Calculated properties

The (001) surface of AlP (P42/mnm) (3.9 Å film) was studied in PET-OMat-S (machine-learned potential), where its surface energy per unit area equals 0.73 J m⁻².
Within PET-OMAD-S (machine-learned potential), a (11-20)-oriented surface of MoWGe2 (P-6m2, No. 187) (slab thickness = 6.3 Å) is found to have a surface energy per unit area of 2.40 J m⁻².
The (101) surface of alpha-cristobalite GeO2 (P41212) (8.2 Å film) was studied in HISS (remark: doubtful: it includes the strain energy of another functional's geometry), where its surface energy per unit area equals 0.73 J m⁻².
The (100) surface of KP (P212121) (15.0 Å film) was studied in PBEsol, where its surface energy per unit area equals 0.45 J m⁻².
A (010)-oriented surface of AlAu6Y (C2/m, No. 12) (slab thickness = 6.5 Å) was studied in PET-OMAD-S (machine-learned potential), where its surface energy per unit area equals 1.15 J m⁻².
Within HSE06, a (110)-oriented surface of InPtZr (F-43m, No. 216) (slab thickness = 4.5 Å) (remark: doubtful: it includes the strain energy of another functional's geometry) is found to have a surface energy per unit area of 1.48 J m⁻².
Within r2SCAN+SOC, the (11-20) surface of IrRh2Pt (R-3m) (5.4 Å film) (remark: doubtful: it includes the strain energy of another functional's geometry) is found to have a surface energy per unit area of 2.67 J m⁻².
Within PBEsol+D3(BJ), the (0001) surface of Au (R-3m) (7.1 Å film) (remark: doubtful: it includes the strain energy of another functional's geometry) is found to have a surface energy per unit area of 1.69 J m⁻². Experimentally, Au (Fm-3m) has a mean surface energy of 1.37 J/m² (in ultra high vacuum or helium).